Calculated properties

At the r2SCAN + T-matrix level, Fe on C's site in 3C-SiC (F-43m) (charge +2, 2 unpaired electrons, Fe relaxed off the site, like an interstitial beside a vacancy) (remark: not checked against measurements; the defect's scattering is probably a little low; a weak resonance can come from the cell's size; leaves out scattering by the defect's spin or reorientation) shows a resonant phonon-scattering frequency of 4.0 THz.
According to DFT (r2SCAN), a Zn atom (bonded to 4 O and 1 H; to 4 O without the defect; 1.87 Å from the defect) at interstitial H (charge -1; as H on metal; nearest metals Zn at 1.7 Å, Zn at 1.9 Å, In at 2.2 Å, Ga at 2.7 Å and Ga at 3.1 Å) in a-InGaZnO4 cooled at a rate of 3 × 10¹² K/s (remark: not checked against measurements; a learned potential made the glass; usually not the lowest form at this charge; includes a lasting rearrangement of the glass; without the cell's charged background, about 0.2 eV higher per unit of positive charge; with the core hole its sign may differ) has an initial-state Zn 1s binding-energy shift (relative to its element's mean in the defect-free film) of 0.14 eV and an initial-state Zn 1s binding-energy shift (relative to the same atom without the defect) of -0.04 eV.